Simulation summary

formula	space group	case	functional	result	expt.
K2LiVO4	No. 12	-	DFT (r2SCAN)	modulus of rigidity (G) 15 GPa; tensile modulus 40 GPa	-
CaIn2P2	No. 194	-	phonons at Γ and the response to a field (r2SCAN+rVV10)	relative permittivity εr (static, AMSET input) 16.6; effective POP energy 40 meV	-
Ag2AsSe3	No. 14	-	Meep, on r2SCAN+rVV10 with the gap of HSE06	image contrast of the mask's dense lines 95.3 %; mask's best-focus shift between two pitches 6.5 nm	-
Be4Te3Se	No. 115	-	an optimally tuned hybrid with spin-orbit coupling	calculated bandgap 2.83 eV	-
Al4TiO8	C2/m	-	r2SCANh	ε_inf 3.35; lowest optical phonon frequency at Γ 109 cm⁻¹; highest Γ-point phonon frequency including LO–TO splitting 943 cm⁻¹	-
Hf2ZrGeO8	No. 121	-	DFT (r2SCAN)	E_f -3.29 eV per atom	-
rock-salt TaC	Fm-3m	-	DFT (r2SCAN)	E_f -0.67 eV per atom	formation enthalpy -144.1 kJ/mol (298 K)
Hg2CdTe2Se	Cmc21	-	HSE06+D3	net spin moment 0.00 μB per atom	-
Y2CSe	No. 194	temperature: 300	derived from AMSET without the carriers' screening of phonons (r2SCAN's bands fitted to HSE06's, with spin-orbit coupling), and from the phonons' Boltzmann equation (r2SCAN)	dimensionless figure of merit at 600 K, optimised over electron concentration, with the phonon thermal conductivity scaled from 300 K 0.2309	-
Mg2ZnTe2S	No. 36	-	hybrid DFT (HSE06)	E_f -1.02 eV per atom	-
U2Ga3Al	P63/mmc	-	DFT (r2SCAN)	volumetric mass density 10.32 g/cm3; energy relative to competing phases 19 meV/atom; cohesive energy (E_coh) 4.18 eV per atom; N(EF) 0.42 per eV per atom	-
HfZrN2	No. 166	-	Eliashberg theory (on r2SCAN's linear response, with PBEsol's spin-orbit correction)	r2SCAN electronic specific heat coefficient γ, including any spin-orbit correction 5.48 mJ/(mol K²); r2SCAN superconducting critical temperature from the anisotropic Eliashberg equations with any spin–orbit coupling (SOC) correction applied 13.5 K; λe-ph 0.87; r2SCAN superconducting transition temperature from isotropic Eliashberg theory including any spin-orbit correction 12.7 K; superconducting gap variation across the Fermi surface (r2SCAN, SOC-corrected where applicable) 47 %; clean-limit λL (r2SCAN, SOC-corrected where applicable) 35 nm	-